Computed values

formula & symmetry & case & functional & remark & result \\
\hline
Cs$_3$Ag$_2$Cl$_3$Br$_2$ & Fmmm, No. 69 & - & DFT-LDA & - & calculated largest gap near E$_F$ 1.468 eV; calculated electronic gap between occupied and empty levels 1.468 eV \\
Ti$_2$NbCN$_2$ & I4mm, No. 107 & - & PET-OMat-S (machine-learned potential) & - & atomic volume 10.4 Å³/atom \\
Sc$_3$VO$_6$ & R$\bar{3}$, No. 148 & - & HSE06 hybrid DFT & - & calculated electronic gap between occupied and empty levels 2.929 eV; largest on-site spin moment 1.836 μ_B \\
SrCaPdNiAs$_4$ & P1, No. 1 & - & r2SCAN meta-GGA & - & formation energy from the elements -0.81 eV per atom \\
RuRh4Pt4 & I4/mmm & (100) surface, 16.3 Å film & rMS-RPBEl & doubtful: it includes the strain energy of another functional's geometry & surface formation energy 2.37 J m-2 \\
CsLiCd3O4 & Cm & (010) surface, 7.5 Å film & PBEsol+D3(BJ) & - & E$_{vac}$ − E$_{VBM}$ 4.70 eV \\
B5As3Sb2 & C2 & (100) surface, 15.7 Å film & DFT-LDA & - & calculated minimum direct energy gap 0.432 eV \\
TiCoNiCu & - & thin film exposing the (110) face, approximately 8 Å thick, with Al on the outermost Cu sites & HISS & - & calculated bandgap energy 0.00 eV \\
CrPt$_3$ & I4/mmm, No. 139 & neutral vacancy on the Cr sublattice, 32-site supercell & HSE06 hybrid DFT & - & average DOS within approximately ±0.4 eV of the Fermi level 0.734 states/eV per atom; spin polarization ratio near the Fermi energy 2.22 %; net spin magnetization integrated over the cell 3.583 μ_B; largest on-site spin moment 3.424 μ_B \\
Bi$_3$GaS$_3$Te$_3$ & Pm, No. 6 & - & rev-vdW-DF2 & - & calculated bandgap energy 0.40 eV \\
Nb$_5$Te$_4$ & I4/m, No. 87 & Ir-for-Nb substitution (7-fold site), 1-in-15 replacement & vdW-DF3-opt2 & - & ΔE$_{sub}$ 0.96 eV \\
Sn$_3$PtS$_7$Se & Cm, No. 8 & N-for-S substitution (site 4 of 5), 1-in-14 replacement & r2SCAN meta-GGA & - & ΔE$_{sub}$ 2.86 eV \\
ZrAuIn & P$\bar{6}$2m, No. 189 & (10$\bar{1}$0) slab, slab thickness = 18.7 Å & HSE06 hybrid DFT & doubtful: it includes the strain energy of another functional's geometry & surface formation energy 1.64 J m-2 \\
CsRbNa2Cd2O4 & C2 & - & HSE06 hybrid DFT & - & calculated bandgap energy 2.56 eV \\
BaMgBiF & P4/nmm, No. 129 & (100) slab, slab thickness = 7.0 Å & HISS+SOC & - & electron affinity 2.54 eV \\
TiTaNb$_3$ & C2/m, No. 12 & - & MACE-MPA-0 (machine-learned potential) & - & G$_{Hill}$ 24.71 GPa; Young's modulus (Voigt–Reuss–Hill average) 70.31 GPa; ν$_{VRH}$ 0.423; longitudinal acoustic velocity (polycrystalline average) 4.451 km/s; transverse wave speed c$_T$ in a polycrystalline solid 1.627 km/s; Debye characteristic temperature from elastic data 209.6 K \\